{"compound": "yttrium nickel aluminum germanide (Y3NiAl3Ge2)", "space_group": "P-62m, #189", "method": "r2SCAN", "rms displacement at 298 K (Y, c) [Å]": 0.072, "rms displacement at 298 K (Y, perpendicular to c) [Å]": 0.073, "rms displacement at 298 K (Ni, c) [Å]": 0.077, "rms displacement at 298 K (Ni, perpendicular to c) [Å]": 0.090, "rms displacement at 298 K (Al, c) [Å]": 0.083, "rms displacement at 298 K (Al, perpendicular to c) [Å]": 0.083}
{"compound": "potassium chromium sulfide (K3Cr11S18)", "space_group": "C2/m, #12", "method": "r2SCAN", "rms displacement at 298 K (K, a) [Å]": 0.158, "rms displacement at 298 K (K, b) [Å]": 0.130, "rms displacement at 298 K (K, c) [Å]": 0.187, "rms displacement at 298 K (Cr, a) [Å]": 0.075, "rms displacement at 298 K (Cr, b) [Å]": 0.071, "rms displacement at 298 K (Cr, c) [Å]": 0.079}
{"compound": "InGeSe3", "space_group": "P-31m, #162", "method": "r2SCAN+rVV10", "rms displacement at 298 K (In, c) [Å]": 0.154, "rms displacement at 298 K (In, perpendicular to c) [Å]": 0.103, "rms displacement at 298 K (Ge, c) [Å]": 0.126, "rms displacement at 298 K (Ge, perpendicular to c) [Å]": 0.092, "rms displacement at 298 K (Se, c) [Å]": 0.129, "rms displacement at 298 K (Se, perpendicular to c) [Å]": 0.102}
{"compound": "calcium gallium aluminum oxide (Ca2GaAlO5)", "space_group": "Ima2, #46", "method": "r2SCAN", "rms displacement at 298 K (Al, a) [Å]": 0.095, "rms displacement at 298 K (Al, b) [Å]": 0.057, "rms displacement at 298 K (Al, c) [Å]": 0.057, "rms displacement at 298 K (O, a) [Å]": 0.076, "rms displacement at 298 K (O, b) [Å]": 0.077, "rms displacement at 298 K (O, c) [Å]": 0.083}
{"compound": "K3BS3", "space_group": "P2_1/c, #14", "method": "r2SCAN+rVV10", "rms displacement at 298 K (K, a) [Å]": 0.168, "rms displacement at 298 K (K, b) [Å]": 0.152, "rms displacement at 298 K (K, c) [Å]": 0.162, "rms displacement at 298 K (B, a) [Å]": 0.131, "rms displacement at 298 K (B, b) [Å]": 0.120, "rms displacement at 298 K (B, c) [Å]": 0.124}
{"compound": "sodium calcium tungsten oxide (Na3Ca2WO6)", "space_group": "C2/m, #12", "method": "r2SCAN+U", "rms displacement at 298 K (Na, a) [Å]": 0.121, "rms displacement at 298 K (Na, b) [Å]": 0.110, "rms displacement at 298 K (Na, c) [Å]": 0.105, "rms displacement at 298 K (Ca, a) [Å]": 0.065, "rms displacement at 298 K (Ca, b) [Å]": 0.069, "rms displacement at 298 K (Ca, c) [Å]": 0.084}
{"compound": "Ba3MgRu2O9", "space_group": "P-3m1", "method": "r2SCAN", "rms displacement at 298 K (O, c) [Å]": 0.078, "rms displacement at 298 K (O, perpendicular to c) [Å]": 0.079}
{"compound": "SrAg2SnSeS3", "space_group": "P1, #1", "method": "r2SCAN+rVV10", "rms displacement at 298 K (Ag, a) [Å]": 0.162, "rms displacement at 298 K (Ag, b) [Å]": 0.165, "rms displacement at 298 K (Ag, c) [Å]": 0.169, "rms displacement at 298 K (Sr, a) [Å]": 0.143, "rms displacement at 298 K (Sr, b) [Å]": 0.142, "rms displacement at 298 K (Sr, c) [Å]": 0.130}